Computed values

* Pt3GeSi (No. 63), biaxial ε∥ = -3%, (001) plane: MACE-MPA-0 (machine-learned potential) volume 15.4 Å³ per atom
* Al5P2As3 (No. 119): GFN1-xTB (tight binding) volume 21.5 Å³ per atom
* La2NiAlO6 (P4/mmm): PBEsol (remark: doubtful) density of states within about 0.2 eV of the Fermi level 0.099 states/eV per atom, spin polarisation near the Fermi level 0.50 %, largest spin moment on one atom 0.157 μB
* Sn3SiO8 (No. 47), biaxial ε∥ = -2%, (010) plane: PBE hole mass (harmonic mean over directions) 1.768 m_e, energy relative to the unstrained cell 14.55 meV/atom, mean in-plane stress, positive in tension -10.60 GPa